Simulation summary

Q: What does PBEsol give for PdAuBi₆ (R3̄, #148)?
A: The DOS near E_F (about ±0.2 eV) is 0.511 states/eV per atom, the arithmetic mean of the Voigt and Reuss shear moduli is 12.74 GPa, the modulus of elasticity (Hill average) is 35.98 GPa, the C11 is 94.21 GPa, the C12 is 66.84 GPa and the C13 is 56.24 GPa.

Q: What does PBEsol+SOC give for Co substituting for Ca in Ca2Ta2O7 (Fd-3m) (1 in 8)?
A: The total spin magnetic moment of the cell is 2.998 μB, the largest local spin magnetic moment μ_spin is 2.504 μB and the highest atom-resolved orbital moment m_L in absolute value is 0.208 μB.

Q: What does rMS-RPBEl give for the (100) surface of CoSi (Pnma) (5.3 Å film)?
A: The electron work function is 4.82 eV.
Experimentally, CoSi (P213) has a work function of 4.87 eV (polycrystal).

Q: What does LDA give for Se substituting for Cl (site 1 of 2) in Cs4AuHCl2 (P2/m) (1 in 8) (remark: doubtful: differences from other cells or methods may come from unequal k-meshes, smearings or other settings)?
A: The largest local spin magnetic moment μ_spin is 0.244 μB.

Q: What does BLYP give for Rb₂PdI₆ (I4/m, #87) (remark: doubtful: it includes the strain energy of another functional's geometry)?
A: The formation energy per atom is -0.79 eV atom⁻¹.

Task: estimate the r²SCAN result for Mg2NiTe3 (P6322) (remark: not the ground state; doubtful).
Answer: DOS near E_F (about ±0.4 eV) 0.477 states/eV per atom and largest normal-mode wavenumber at the simulation cell's Brillouin-zone center 269.6 cm-1

Q: What does PBEsol give for a Ti dopant on an In site (Ti_{In}) in CuAl2-type AgIn₂ (substitution level 1/16) (remark: doubtful)?
A: The substitution energy is 0.72 eV.

Task: estimate the r²SCAN result for an Au dopant on a Ni site (Au_{Ni}) (5-fold site) in YNi₃Si₃ (I4/mmm, #139) (substitution level 1/12).
Answer: substitution energy 1.07 eV

Q: What does PBEsol give for BaSrHf2O6 (Pm)?
A: The theoretical energy band gap is 3.57 eV.

Task: estimate the HSE12s result for the (110) surface of Ba4SrZn5 (P4/mmm) (11.2 Å film).
Answer: theoretical energy band gap 0.00 eV

Q: What does r²SCAN give for TaMo₇ (R3̄m, #166)?
A: The theoretical energy band gap is 0.00 eV.

Task: estimate the HSE06 result for a neutral vacant Br site (Va_{Br}) (5-fold site) in Na₂HgBr₄ (Cmmm, #65) (28 atoms per supercell, pure elements as reference) (remark: doubtful: it includes the strain energy of another functional's geometry).
Answer: energy of formation 2.68 eV

Task: estimate the PBEsol result for Zr₂TiFe₂Cu (I4/mmm, #139).
Answer: reflectance at 589 nm 56.49 %, optical constant n at 589 nm 3.506, optical constant k at λ = 589 nm 3.454, optical constant n at 193 nm 0.955 and optical constant k at λ = 193 nm 2.476

Q: What does HISS give for an As dopant on a S site (As_{S}) in MgAg₂TiS₄ (I4̄, #82) (substitution level 1/16)?
A: The theoretical gap between the highest occupied and lowest unoccupied levels is 1.178 eV, the total spin magnetic moment of the cell is 1 μB and the largest local spin magnetic moment μ_spin is 0.357 μB.

Q: What does BEEF-vdW give for Fe₇Ir (I4/mmm, #139)?
A: The net magnetization is 2.33 μB per atom.

Q: What does mBEEF give for PuPt₂ (Fd3̄m, #227)?
A: The DOS near E_F (about ±0.4 eV) is 2.186 states/eV per atom, the spin polarization P close to the Fermi level is 78.04 % and the largest local spin magnetic moment μ_spin is 5.404 μB.